Formula & Case & Method & Remark & Vertical photoionization energy (hole release from charge +1) [eV] \\
\hline
baddeleyite-type HfO$_2$ & Co replacing Hf, M$_{tot}$ = 4 μ_B at q = +1, M$_{tot}$ = 5 μ_B at q = 0, metastable state at q = +1 & DD-r²SCAN & the same atoms are lower as another defect; may be a broken-symmetry spin state; the host also self-traps holes; such values missed their lab check & 2.12 \\